Formula & Space group & Method & Result & lab value \\
\hline
Cu2NiTeO6 & Ibca & r2SCAN+U & mass density 6.24 g cm⁻³; energy above the convex hull of competing phases 12 meV/atom & - \\
trigonal Sc6In2O (scandium indium oxide) & P-3m1 & r2SCAN+rVV10 & mass density 4.77 g cm⁻³; energy above the convex hull of competing phases -4 meV/atom; cohesive energy per atom 4.81 eV per atom; D(EF) 0.53 per eV per atom & - \\
SrGeO3 & P21/c & DFT-r2SCAN & mass density 4.66 g cm⁻³; energy above the convex hull of competing phases 22 meV/atom; cohesive energy per atom 5.34 eV per atom & SrGeO3 (triclinic, P-1): density = 4.47 g/cm³ (direct density measurement) \\
hexagonal Th2Al3Si (thorium aluminum silicide) & P6/mmm & DFT-r2SCAN & mass density 7.04 g cm⁻³; energy above the convex hull of competing phases -3 meV/atom; cohesive energy per atom 5.11 eV per atom; D(EF) 0.59 per eV per atom & - \\
rhombohedral La7Mo7O30 (lanthanum molybdenum oxide) & R-3 & r2SCAN+rVV10 & mass density 6.21 g cm⁻³; energy above the convex hull of competing phases -1 meV/atom; cohesive energy per atom 6.52 eV per atom & - \\
monoclinic HfTi5C5 (hafnium titanium carbide) & C2/m & DFT-r2SCAN & mass density 6.24 g cm⁻³; energy above the convex hull of competing phases 75 meV/atom; cohesive energy per atom 7.09 eV per atom; D(EF) 0.34 per eV per atom & - \\
LaMg4Ni2 & P42/mnm & DFT-r2SCAN & mass density 4.19 g cm⁻³; energy above the convex hull of competing phases 46 meV/atom; cohesive energy per atom 2.99 eV per atom; D(EF) 0.50 per eV per atom & - \\
tetragonal zinc antimonate & P4_2/mnm & DFT-r2SCAN & mass density 6.60 g cm⁻³; energy above the convex hull of competing phases -117 meV/atom; cohesive energy per atom 4.23 eV per atom & density = 6.75 g/cm³ (tetragonal, C4 type) \\